Calculated properties

When Pd at the Al position in wurtzite AlN (charge +2, spin 1/2, about Cs symmetry, nucleus: Pd with 4 N at 1.96 to 2.00 Å, part of the defect and with the most spin) is calculated with r2SCAN on HSE06 geometries (remark: transition-metal guests' couplings missed their lab check; the orbital term is left out, and may be large), the axial ¹⁰⁵Pd hyperfine coupling b (A∥ = a + 2b) is 26.3 MHz.
When Pd at the Hf position in monoclinic HfO₂ (P2₁/c) (charge +1, spin 1/2, about C1 symmetry, nucleus: Pd with 6 O at 1.94 to 2.11 Å, part of the defect, 2.01 Å from the atom with the most spin) is calculated with DD-PBE0 on HSE06 geometries (remark: transition-metal guests' couplings missed their lab check; the orbital term is left out, and may be large), the axial ¹⁰⁵Pd hyperfine coupling b (A∥ = a + 2b) is 4.05 MHz.
When Pd at the Si position in beta-Si₃N₄ (charge 0, spin 1, about C1 symmetry, nucleus: Pd with 4 N at 1.88 to 2.05 Å, part of the defect and with the most spin) is calculated with DFT-HSE06 (remark: transition-metal guests' couplings missed their lab check; the ground state is unsure; the orbital term is left out, and may be large), the axial ¹⁰⁵Pd hyperfine coupling b (A∥ = a + 2b) is 15.7 MHz.
When Pd on Zn's site in wurtzite ZnO (P63mc) (charge +2, spin 1, about C3v symmetry, nucleus: Pd with 5 O at 1.99 to 2.01 Å, part of the defect and with the most spin) is calculated with DFT-HSE06 (remark: transition-metal guests' couplings missed their lab check; the orbital term is left out, and may be large), the axial ¹⁰⁵Pd hyperfine coupling b (A∥ = a + 2b) is 32.5 MHz.